Relaxed structures from a DFT study of these cases:
- Au on Si's site with added H near the interface of SiO2 on Si(001)
- Au on Si's site near the interface of SiO2 on Si(001)

They can include metastable forms and reference structures, such as a clean host or a free molecule. Learned potentials proposed many of the starting structures, and made any amorphous part.

A periodic cell (AuH7O86Si165, charge -1, net moment 1 μB), relaxed in r2SCAN:
259
Lattice="12.1738 0 0 0 12.1738 0 -0.3008 0.1299 29.8115" pbc="T T T"
O 5.98 6.063 0.089
Si 9.367 11.241 0.103
O 3.818 1.383 0.192
Si 2.471 8.943 0.399
Si 2.269 0.917 0.528
O 10.429 10.084 0.467
Si 4.492 5.546 0.634
Si 11.739 7.67 0.625
Si 7.123 10.558 0.62
Si 5.295 1.916 0.688
Si 11.917 3.904 0.719
Si 7.467 6.611 0.665
Si 9.569 3.28 0.882
O 9.886 0.305 0.991
Si 2.329 10.976 1.669
Si 3.527 7.334 1.818
Si 6.12 0.074 1.911
Si 1.127 2.429 1.934
Si 7.21 8.581 1.924
Si 10.917 9.424 1.913
Si 8.424 4.962 2.024
Si 12.113 5.861 1.973
Si 4.83 3.73 2.062
Si 9.671 1.389 2.204
Si 4.179 11.555 3.133
Si 5.334 8.004 3.236
Si 0.523 10.408 3.155
Si 2.927 3.136 3.305
Si 1.774 6.634 3.254
Si 9.049 9.084 3.319
Si 7.813 0.683 3.418
Si 11.593 1.774 3.431
Si 6.654 4.28 3.398
Si 10.258 5.548 3.377
Si 3.553 1.215 4.549
Si 1.132 8.542 4.537
Si 6.002 6.172 4.635
Si 4.753 9.801 4.618
Si 10.891 3.668 4.676
Si 2.374 4.91 4.716
Si 8.446 10.954 4.653
Si -0.043 12.103 4.709
Si 7.218 2.478 4.772
Si 9.661 7.337 4.751
Si 1.786 0.602 6.002
Si 5.343 1.835 6.001
Si 0.528 4.298 6.038
Si 4.211 5.521 6.034
Si 11.529 7.965 6.015
Si 2.936 9.15 5.968
Si 6.595 10.37 5.995
Si 10.264 11.546 6.03
Si 9.083 3.058 6.06
Si 7.811 6.729 6.051
Si 9.674 1.213 7.386
Si 1.147 2.442 7.356
Si 4.786 3.666 7.375
Si 8.453 4.888 7.391
Si -0.067 6.126 7.385
Si 3.573 7.346 7.374
Si 7.199 8.56 7.389
Si 10.882 9.755 7.409
Si 2.362 10.965 7.371
Si 5.995 12.203 7.362
Si 7.828 0.633 8.732
Si 11.497 1.841 8.73
Si 2.958 3.066 8.729
Si 6.631 4.253 8.731
Si 10.278 5.515 8.746
Si 1.757 6.716 8.743
Si 9.03 9.15 8.748
Si 0.535 10.394 8.75
Si 4.183 11.584 8.725
Si 5.396 7.932 8.761
Si -0.066 0.051 10.122
Si 3.559 1.239 10.091
Si 7.246 2.453 10.118
Si 10.907 3.674 10.094
Si 2.376 4.88 10.102
Si 6.021 6.066 10.097
Si 9.618 7.316 10.106
Si 1.126 8.548 10.075
Si 4.791 9.781 10.087
Si 8.438 10.992 10.102
Si 5.394 1.832 11.442
Si 11.455 7.938 11.413
Si 2.968 9.13 11.404
Si 1.753 0.65 11.506
Si 9.079 3.105 11.474
Si 0.563 4.269 11.467
Si 4.211 5.463 11.464
Si 7.821 6.669 11.506
Si 6.611 10.375 11.46
Si 10.263 11.625 11.46
Si -0.061 6.121 12.723
Si 3.545 7.297 12.727
Si 9.694 1.301 12.835
Si 4.819 3.628 12.846
Si 7.173 8.524 12.802
Si 10.838 9.766 12.766
Si 2.315 10.921 12.776
Si 5.991 12.204 12.821
Si 1.185 2.488 12.918
Si 8.469 4.868 12.935
Si 7.823 0.745 14.148
Au 1.618 7.079 14.082
Si 5.32 7.924 14.14
Si 8.99 9.193 14.109
Si 0.468 10.352 14.132
Si 4.143 11.485 14.12
Si 10.397 5.565 14.19
Si 11.498 1.917 14.255
Si 3.091 2.948 14.303
Si 6.591 4.208 14.276
H 2.527 5.912 15.273
Si 8.346 11.058 15.413
Si 5.98 6.137 15.486
Si 9.749 7.444 15.465
Si 4.728 9.714 15.55
Si -0.124 12.156 15.465
Si 3.598 1.03 15.605
Si 10.968 3.762 15.638
Si 0.914 8.653 15.688
Si 7.169 2.384 15.75
Si 2.754 4.574 15.954
Si 7.954 6.594 16.627
Si 1.785 0.084 16.838
Si 6.414 10.889 16.752
Si 10.206 11.475 16.757
Si 8.925 3.567 16.879
Si 2.774 9.359 16.859
Si 5.537 1.024 16.986
Si 0.71 4.302 17.026
Si 11.175 8.581 17
O 8.321 5.074 17.127
Si 4.543 5.453 17.215
O 10.54 10.02 17.448
O 2.421 10.863 17.433
O 0.438 5.8 17.616
H 9.923 0.282 17.841
O 7.798 7.593 17.915
H 5.298 4.447 18.021
O 1.247 0.791 18.208
O 3.068 8.361 18.156
O 6.893 10.152 18.159
O 9.255 3.107 18.426
O 0.908 3.366 18.362
O 11.312 7.857 18.465
Si 4.169 7.289 18.687
Si 11.733 6.357 18.848
Si 7.026 8.677 18.816
O 10.411 5.453 19.009
O 5.525 8.118 19.04
Si 1.559 2.087 19.099
Si 4.596 1.353 19.186
O 3.18 2.2 19.241
Si 9.697 4.138 19.601
O 4.329 12.034 19.816
O 5.61 2.147 20.184
O 0.449 6.333 20.183
O 3.711 6.721 20.172
O 7.855 8.815 20.199
O 8.42 4.633 20.442
O 0.804 1.913 20.527
O 10.769 3.39 20.522
H 2.139 10.993 20.585
O 6.075 5.722 20.806
Si 3.466 11.388 21.048
O 7.994 1.467 21.063
H 2.425 7.949 21.13
O 8.714 11.144 21.137
O 10.588 0.856 21.165
Si 11.541 2.174 21.217
Si 4.711 6.354 21.409
Si 6.545 2.031 21.495
Si 7.28 4.92 21.522
Si 8.131 9.69 21.527
Si 9.098 0.442 21.652
Si 0.556 6.925 21.672
O 4.218 10.1 21.682
O 1.741 8.014 21.806
O 6.732 3.514 22.119
O 11.335 7.633 22.065
O 3.338 0.342 22.21
O 5.072 7.693 22.227
O 4.014 5.235 22.343
O 6.734 9.809 22.322
O 9.208 9.025 22.513
O 5.859 1.07 22.621
O 0.781 5.649 22.646
Si 5.243 9.257 22.59
O 11.773 2.633 22.754
O 7.783 5.837 22.764
Si 4.337 1.126 23.201
O 3.899 2.676 23.178
O 9.973 4.567 23.212
Si 10.401 8.228 23.222
O 9.003 0.55 23.27
Si 3.88 4.221 23.594
Si 10.997 3.505 23.872
Si 8.957 5.649 23.86
O 9.744 7.034 24.111
Si 1.077 5.292 24.184
O 11.294 9.146 24.223
O 4.986 9.433 24.191
O 2.458 4.487 24.305
O 11.282 0.232 24.457
Si 9.834 0.935 24.591
O 4.251 0.44 24.675
O 5.046 4.497 24.693
O 10.087 2.52 24.773
O -0.093 4.317 24.756
O 1.693 11.992 24.949
O 1.14 6.66 25.027
O 4.809 7.045 25.126
O 8.381 5.11 25.262
Si 5.437 8.501 25.442
O 7.064 8.482 25.593
Si 0.216 12.158 25.594
Si 3.085 12.269 25.746
Si 11.181 9.377 25.831
O 9.05 0.434 25.888
Si 4.947 5.616 25.86
O 9.588 9.428 26.089
O -0.242 10.751 26.295
O 0.313 1.32 26.55
Si 1.118 7.371 26.475
O 2.264 8.514 26.494
O 11.865 8.134 26.634
Si 8.072 9.255 26.61
O 2.91 1.39 26.715
Si 7.747 5.066 26.74
O 3.306 10.998 26.715
O 3.672 5.26 26.767
O 6.279 5.741 26.755
O 7.446 10.739 26.807
O 4.822 8.969 26.87
O 7.455 3.541 27.171
Si 3.326 9.473 27.247
Si 8.269 12.082 27.177
Si 1.559 1.924 27.444
O 1.753 3.544 27.603
O 1.378 6.202 27.588
O 7.263 1.024 27.753
Si 2.474 5.003 27.809
O 8.735 5.861 27.754
O 8.173 8.458 28.009
O 9.322 11.713 28.346
Si 7.284 2.507 28.394
Si 8.742 7.141 28.785
O 3.026 9.377 28.835
O 1.274 1.201 28.867
H -0.161 4.275 29.12
O 5.891 2.61 29.229
H 6.041 10.471 29.184
O 8.564 2.789 29.332
O 3.157 5.148 29.272
O 10.274 7.415 29.31
O 0.676 8.45 29.8

A periodic cell (AuH7O86Si165, charge -2), relaxed in r2SCAN:
259
Lattice="12.1738 0 0 0 12.1738 0 -0.3008 0.1299 29.8115" pbc="T T T"
O 5.975 6.065 0.09
Si 9.361 11.249 0.112
O 3.812 1.392 0.195
Si 2.465 8.948 0.405
Si 2.264 0.924 0.538
O 10.428 10.095 0.471
Si 4.488 5.551 0.64
Si 11.732 7.677 0.63
Si 7.118 10.566 0.63
Si 5.289 1.924 0.695
Si 11.914 3.909 0.725
Si 7.46 6.616 0.67
Si 9.565 3.288 0.889
O 9.88 0.316 0.993
Si 2.325 10.982 1.676
Si 3.523 7.34 1.823
Si 6.117 0.083 1.919
Si 1.123 2.437 1.944
Si 7.206 8.585 1.928
Si 10.915 9.432 1.919
Si 8.422 4.971 2.028
Si 12.11 5.868 1.976
Si 4.827 3.736 2.069
Si 9.667 1.397 2.213
Si 4.175 11.564 3.142
Si 5.329 8.011 3.241
Si 0.519 10.416 3.162
Si 2.923 3.144 3.314
Si 1.77 6.641 3.259
Si 9.045 9.088 3.32
Si 7.811 0.691 3.427
Si 11.588 1.782 3.442
Si 6.652 4.291 3.402
Si 10.257 5.555 3.382
Si 1.129 8.55 4.544
Si 3.55 1.224 4.56
Si 5.999 6.18 4.642
Si 4.752 9.809 4.624
Si 10.886 3.678 4.689
Si 2.371 4.919 4.725
Si 8.445 10.957 4.655
Si -0.045 12.111 4.719
Si 7.218 2.493 4.777
Si 9.662 7.344 4.756
Si 1.783 0.613 6.016
Si 5.343 1.857 6.006
Si 0.527 4.306 6.049
Si 4.209 5.532 6.043
Si 11.528 7.971 6.022
Si 2.934 9.16 5.974
Si 6.595 10.376 6
Si 10.26 11.548 6.035
Si 9.076 3.071 6.075
Si 7.811 6.736 6.055
Si 6.006 0.05 7.352
Si 9.674 1.216 7.386
Si 1.146 2.454 7.372
Si 4.779 3.681 7.391
Si 8.444 4.903 7.411
Si -0.069 6.134 7.395
Si 3.571 7.358 7.381
Si 7.208 8.566 7.394
Si 10.885 9.76 7.418
Si 2.362 10.972 7.38
Si 7.831 0.645 8.736
Si 11.49 1.84 8.731
Si 4.194 11.621 8.708
Si 2.953 3.089 8.754
Si 6.616 4.273 8.757
Si 10.277 5.518 8.757
Si 1.757 6.726 8.752
Si 5.4 7.943 8.761
Si 9.039 9.146 8.76
Si 0.539 10.394 8.766
Si 4.834 9.828 10.048
Si -0.059 0.058 10.127
Si 3.559 1.253 10.102
Si 7.239 2.462 10.128
Si 10.905 3.669 10.094
Si 2.342 4.898 10.132
Si 5.993 6.088 10.133
Si 9.643 7.319 10.125
Si 1.13 8.545 10.1
Si 8.458 11.003 10.1
Si 3.013 9.211 11.344
Si 1.751 0.671 11.518
Si 5.386 1.855 11.458
Si 9.072 3.108 11.478
Si 0.522 4.288 11.491
Si 4.168 5.479 11.514
Si 7.829 6.673 11.509
Si 11.479 7.897 11.462
Si 6.635 10.4 11.458
Si 10.279 11.623 11.469
Si 3.744 7.461 12.687
Si 9.698 1.301 12.835
Si -0.044 6.101 12.813
Si 7.248 8.557 12.793
Si 10.88 9.762 12.771
Si 2.341 10.941 12.775
Si 6.003 12.221 12.827
Si 1.19 2.508 12.926
Si 4.773 3.629 12.882
Si 8.433 4.861 12.944
H 2.461 7.557 13.499
Si 9.042 9.206 14.122
Si 0.524 10.294 14.136
Si 4.165 11.493 14.127
Si 7.832 0.754 14.16
Si 11.505 1.907 14.247
Si 10.351 5.531 14.169
Si 5.45 7.983 14.172
Si 6.562 4.214 14.277
Si 3.056 2.977 14.358
Au 1.485 6.458 14.6
Si 8.369 11.067 15.425
Si -0.085 12.132 15.431
Si 5.98 6.146 15.5
Si 9.761 7.425 15.463
Si 3.61 1.043 15.599
Si 10.968 3.75 15.632
Si 4.751 9.734 15.567
Si 0.989 8.551 15.651
Si 7.164 2.399 15.756
Si 2.616 4.761 15.782
Si 7.962 6.594 16.628
Si 10.259 11.463 16.737
Si 1.804 0.088 16.823
Si 6.433 10.903 16.767
Si 8.937 3.568 16.871
Si 2.773 9.357 16.855
Si 5.542 1.032 16.987
Si 0.731 4.288 17
Si 11.235 8.556 16.968
O 8.338 5.077 17.135
Si 4.416 5.492 17.124
O 10.597 10.002 17.406
O 2.435 10.868 17.416
O 0.373 5.746 17.653
H 9.999 0.262 17.836
H 5.161 4.467 17.93
O 7.811 7.595 17.919
O 1.255 0.783 18.198
O 3.071 8.409 18.189
O 6.894 10.15 18.176
O 9.266 3.114 18.425
O 0.91 3.361 18.364
O 11.327 7.857 18.454
Si 4.155 7.291 18.659
Si 7.022 8.666 18.815
Si 11.704 6.353 18.865
O 5.528 8.096 19.038
Si 1.555 2.083 19.087
O 10.355 5.5 19.092
Si 4.596 1.356 19.183
O 3.174 2.185 19.263
Si 9.68 4.138 19.612
O 4.347 12.035 19.826
O 5.604 2.152 20.193
O 0.438 6.34 20.195
O 3.706 6.715 20.154
O 7.845 8.805 20.208
O 0.792 1.894 20.517
O 10.76 3.388 20.528
O 8.389 4.575 20.466
H 2.142 10.992 20.568
O 6.065 5.713 20.816
Si 3.465 11.388 21.039
O 7.983 1.474 21.085
H 2.412 7.955 21.116
O 8.693 11.146 21.138
O 10.574 0.852 21.176
Si 11.536 2.169 21.207
Si 4.695 6.352 21.392
Si 6.528 2.031 21.506
Si 7.258 4.904 21.536
Si 8.119 9.686 21.527
Si 9.084 0.439 21.657
Si 0.553 6.928 21.677
O 4.21 10.099 21.684
O 1.754 7.999 21.821
O 11.341 7.649 22.08
O 3.321 0.333 22.213
O 6.699 3.509 22.152
O 5.057 7.686 22.226
O 3.997 5.235 22.337
O 6.726 9.799 22.333
O 9.204 9.037 22.519
O 5.842 1.063 22.627
Si 5.231 9.25 22.585
O 11.771 2.627 22.749
O 0.764 5.65 22.657
O 7.775 5.828 22.771
Si 4.318 1.122 23.198
O 3.879 2.672 23.183
O 9.977 4.573 23.214
Si 10.394 8.236 23.227
O 8.992 0.531 23.278
Si 3.869 4.222 23.586
Si 10.995 3.501 23.864
Si 8.954 5.649 23.86
O 9.733 7.04 24.111
Si 1.067 5.289 24.189
O 11.282 9.152 24.237
O 4.972 9.429 24.19
O 2.453 4.494 24.31
O 11.273 0.23 24.468
Si 9.823 0.933 24.592
O 4.235 0.44 24.678
O 5.036 4.497 24.688
O 10.077 2.519 24.762
O -0.096 4.305 24.76
O 1.124 6.655 25.038
O 1.679 11.99 24.96
O 4.799 7.045 25.13
O 8.387 5.109 25.267
Si 5.426 8.502 25.44
O 7.053 8.487 25.597
Si 0.204 12.159 25.607
Si 11.17 9.379 25.843
Si 3.074 12.27 25.75
O 9.043 0.443 25.897
Si 4.939 5.612 25.857
O 9.577 9.429 26.103
O -0.254 10.753 26.311
Si 1.108 7.371 26.482
O 2.253 8.516 26.497
O 0.303 1.322 26.56
O 11.856 8.136 26.645
Si 8.059 9.259 26.616
O 2.9 1.39 26.72
Si 7.745 5.069 26.74
O 6.275 5.739 26.747
O 3.297 10.999 26.72
O 3.669 5.257 26.771
O 7.437 10.745 26.811
O 4.811 8.97 26.87
O 7.453 3.545 27.176
Si 3.317 9.474 27.25
Si 8.261 12.088 27.184
Si 1.551 1.926 27.452
O 1.747 3.547 27.607
O 1.376 6.205 27.596
O 7.255 1.029 27.759
Si 2.471 5.005 27.815
O 8.727 5.869 27.756
O 8.157 8.462 28.015
Si 7.278 2.513 28.401
O 9.313 11.718 28.352
Si 8.733 7.147 28.792
O 3.018 9.378 28.837
O 1.267 1.206 28.876
H -0.166 4.277 29.124
O 5.884 2.617 29.232
H 6.04 10.483 29.19
O 8.558 2.794 29.339
O 3.154 5.149 29.276
O 10.266 7.425 29.312
O 0.67 8.456 29.801

A periodic cell (AuH7O86Si165, charge -2), relaxed in r2SCAN:
259
Lattice="12.1738 0 0 0 12.1738 0 -0.3008 0.1299 29.8115" pbc="T T T"
O 0.976 8.327 -0.001
O 5.985 6.069 0.102
Si 9.369 11.248 0.117
O 3.826 1.389 0.204
Si 2.472 8.948 0.411
Si 2.278 0.921 0.546
O 10.438 10.098 0.484
Si 4.496 5.552 0.646
Si 11.737 7.678 0.638
Si 7.127 10.564 0.64
Si 5.302 1.922 0.706
Si 11.924 3.909 0.736
Si 7.471 6.617 0.683
Si 9.576 3.289 0.9
O 9.883 0.321 0.994
Si 2.338 10.98 1.688
Si 3.532 7.34 1.831
Si 6.128 0.081 1.933
Si 7.218 8.587 1.944
Si 10.924 9.433 1.931
Si 1.135 2.433 1.951
Si 8.43 4.969 2.041
Si 12.118 5.869 1.985
Si 4.836 3.736 2.077
Si 9.677 1.395 2.22
Si 0.531 10.413 3.174
Si 4.189 11.559 3.157
Si 2.934 3.139 3.324
Si 1.78 6.64 3.268
Si 5.34 8.008 3.253
Si 9.059 9.093 3.34
Si 7.823 0.69 3.439
Si 11.6 1.777 3.447
Si 6.661 4.287 3.416
Si 10.266 5.555 3.393
Si 3.56 1.22 4.572
Si 1.141 8.547 4.556
Si 4.768 9.803 4.642
Si 10.9 3.674 4.693
Si 2.382 4.916 4.732
Si 6.01 6.178 4.656
Si 8.459 10.963 4.679
Si -0.033 12.109 4.731
Si 7.227 2.487 4.793
Si 9.672 7.343 4.769
Si 1.794 0.607 6.03
Si 5.351 1.844 6.022
Si 11.54 7.968 6.034
Si 2.946 9.154 5.988
Si 6.614 10.37 6.023
Si 9.093 3.07 6.08
Si 0.538 4.304 6.056
Si 4.218 5.528 6.054
Si 7.822 6.735 6.071
Si 10.278 11.557 6.06
Si 6.006 0.035 7.377
Si 9.692 1.232 7.413
Si 1.159 2.454 7.381
Si 4.793 3.675 7.398
Si 8.463 4.897 7.416
Si -0.052 6.131 7.407
Si 3.581 7.352 7.396
Si 7.225 8.56 7.422
Si 10.896 9.756 7.432
Si 2.373 10.966 7.396
Si 7.839 0.642 8.744
Si 4.198 11.588 8.745
Si 11.513 1.865 8.767
Si 2.965 3.083 8.76
Si 6.636 4.264 8.753
Si 10.293 5.52 8.769
Si 1.769 6.721 8.77
Si 5.408 7.938 8.778
Si 9.065 9.138 8.791
Si 0.546 10.388 8.777
Si -0.058 0.053 10.133
Si 3.568 1.244 10.106
Si 7.249 2.458 10.132
Si 10.93 3.702 10.142
Si 2.382 4.894 10.144
Si 6.019 6.077 10.121
Si 1.139 8.546 10.117
Si 4.803 9.783 10.107
Si 8.453 11 10.109
Si 9.675 7.304 10.163
Si 2.991 9.124 11.431
Si 1.757 0.652 11.512
Si 5.396 1.849 11.462
Si 9.079 3.111 11.487
Si 0.574 4.319 11.539
Si 4.209 5.504 11.505
Si 7.835 6.674 11.51
Si 11.516 7.891 11.507
Si 6.63 10.386 11.465
Si 10.271 11.627 11.471
Si 9.696 1.302 12.844
Si 3.543 7.328 12.804
Si 7.223 8.544 12.8
Si 10.86 9.769 12.772
Si 2.334 10.928 12.778
Si 5.997 12.21 12.829
Si 1.194 2.483 12.92
Si 4.793 3.639 12.863
Si 8.458 4.872 12.942
Si 0.08 6.147 12.936
Si 5.378 7.948 14.109
Si 9.021 9.198 14.121
Si 0.489 10.349 14.126
Si 4.154 11.488 14.131
Si 7.825 0.746 14.159
Si 10.383 5.545 14.191
Si 11.499 1.917 14.256
Si 3.063 2.96 14.327
Si 6.575 4.218 14.281
Au 1.858 6.722 14.422
H 3.051 7.199 15.413
Si 8.345 11.056 15.424
Si 5.948 6.149 15.486
Si 9.729 7.419 15.472
Si 4.724 9.701 15.544
Si -0.119 12.151 15.455
Si 3.595 1.041 15.6
Si 0.936 8.615 15.623
Si 10.946 3.75 15.651
Si 2.542 4.754 15.697
Si 7.152 2.387 15.752
Si 7.923 6.583 16.632
Si 10.222 11.46 16.749
Si 1.784 0.098 16.828
Si 2.739 9.372 16.844
Si 6.399 10.88 16.75
Si 8.906 3.559 16.878
Si 5.527 1.02 16.982
Si 0.712 4.294 16.993
Si 11.198 8.55 16.964
O 8.302 5.066 17.138
Si 4.348 5.471 17.074
O 10.571 9.997 17.411
O 2.409 10.876 17.43
O 0.401 5.773 17.628
H 9.954 0.248 17.855
H 5.046 4.42 17.887
O 7.801 7.586 17.926
O 1.242 0.807 18.198
O 3.029 8.398 18.166
O 6.867 10.139 18.164
O 9.236 3.106 18.432
O 0.933 3.391 18.365
O 11.322 7.855 18.45
Si 4.114 7.275 18.628
Si 11.712 6.35 18.845
Si 6.99 8.656 18.804
O 10.373 5.473 19.041
O 5.495 8.075 18.991
Si 1.557 2.101 19.089
Si 4.594 1.352 19.18
O 3.176 2.188 19.268
Si 9.675 4.139 19.602
O 4.34 12.034 19.826
O 3.691 6.706 20.136
O 5.611 2.145 20.183
O 0.426 6.329 20.188
O 7.797 8.805 20.206
O 0.789 1.913 20.516
O 10.747 3.386 20.523
O 8.4 4.613 20.461
H 2.133 11 20.574
O 6.061 5.721 20.804
Si 3.458 11.393 21.041
O 7.989 1.476 21.088
H 2.4 7.951 21.097
O 8.682 11.143 21.132
O 10.576 0.848 21.172
Si 11.529 2.171 21.204
Si 4.685 6.354 21.375
Si 6.531 2.033 21.499
Si 7.257 4.917 21.527
Si 8.101 9.685 21.52
Si 9.085 0.434 21.655
Si 0.544 6.924 21.668
O 4.202 10.104 21.687
O 1.742 7.999 21.801
O 6.703 3.515 22.133
O 11.332 7.643 22.073
O 3.321 0.34 22.213
O 5.043 7.691 22.208
O 3.995 5.238 22.327
O 6.718 9.802 22.343
O 9.194 9.028 22.499
O 5.844 1.07 22.625
Si 5.222 9.25 22.585
O 11.761 2.631 22.746
O 0.761 5.652 22.652
O 7.763 5.832 22.773
Si 4.321 1.127 23.197
O 3.882 2.677 23.177
O 9.968 4.577 23.213
Si 10.384 8.235 23.217
O 8.998 0.521 23.278
Si 3.868 4.227 23.578
Si 10.987 3.504 23.861
Si 8.945 5.652 23.86
O 9.723 7.043 24.108
Si 1.065 5.29 24.184
O 11.271 9.154 24.227
O 4.965 9.422 24.191
O 2.451 4.494 24.302
O 11.28 0.238 24.468
Si 9.826 0.931 24.591
O 4.239 0.445 24.676
O 5.035 4.5 24.68
O 10.07 2.52 24.759
O -0.1 4.308 24.755
O 1.128 6.654 25.035
O 1.683 11.994 24.96
O 4.8 7.043 25.132
O 8.383 5.112 25.269
Si 5.424 8.501 25.443
O 7.052 8.49 25.602
Si 0.208 12.159 25.608
Si 11.168 9.377 25.835
Si 3.079 12.272 25.75
O 9.051 0.438 25.899
Si 4.939 5.61 25.856
O 9.577 9.427 26.103
O -0.253 10.75 26.302
Si 1.11 7.369 26.48
O 2.253 8.517 26.5
O 0.309 1.317 26.57
O 11.856 8.133 26.636
Si 8.06 9.259 26.62
O 2.906 1.391 26.722
Si 7.746 5.071 26.745
O 3.3 11 26.719
O 3.668 5.25 26.767
O 6.273 5.734 26.75
O 7.441 10.746 26.817
O 4.811 8.969 26.873
O 7.46 3.546 27.184
Si 8.271 12.086 27.189
Si 3.317 9.475 27.252
Si 1.558 1.923 27.46
O 1.752 3.544 27.617
O 1.378 6.204 27.595
O 7.271 1.031 27.767
Si 2.475 5.004 27.818
O 8.727 5.874 27.759
O 8.16 8.463 28.021
Si 7.292 2.515 28.41
O 9.322 11.71 28.356
Si 8.738 7.15 28.798
O 3.019 9.381 28.84
O 1.282 1.2 28.883
H -0.157 4.277 29.135
O 5.899 2.614 29.244
H 6.045 10.478 29.204
O 8.572 2.801 29.346
O 3.164 5.155 29.277
O 10.271 7.428 29.318
